{"formula": "Mg8SnBi2", "sg": "C2/m", "xc": "r2SCAN", "elastic constant (C11) [GPa]": 77.6, "elastic constant (C12) [GPa]": 23.3, "elastic constant (C13) [GPa]": 35.8, "elastic constant (C22) [GPa]": 75.0, "elastic constant (C23) [GPa]": 27.7, "elastic constant (C33) [GPa]": 47.2}
{"formula": "LaFeCuAl5", "sg": "Imm2", "xc": "r2SCAN", "elastic constant (C11) [GPa]": 179, "elastic constant (C12) [GPa]": 58.0, "elastic constant (C13) [GPa]": 34.8, "elastic constant (C22) [GPa]": 183, "elastic constant (C23) [GPa]": 57.3, "elastic constant (C33) [GPa]": 165}
{"formula": "Y2Cl3", "sg": "C2/m", "xc": "r2SCAN+rVV10", "elastic constant (C11) [GPa]": 57.8, "elastic constant (C12) [GPa]": 17.6, "elastic constant (C13) [GPa]": 20.1, "elastic constant (C22) [GPa]": 78.5, "elastic constant (C23) [GPa]": 26.6, "elastic constant (C33) [GPa]": 79.9}
{"formula": "Nb2Te9", "sg": "P-1", "xc": "r2SCAN+rVV10", "elastic constant (C24) [GPa]": 5.7, "elastic constant (C25) [GPa]": 2.2, "elastic constant (C26) [GPa]": 4.6, "elastic constant (C34) [GPa]": 7.4, "elastic constant (C35) [GPa]": 6.3, "elastic constant (C36) [GPa]": 2.8}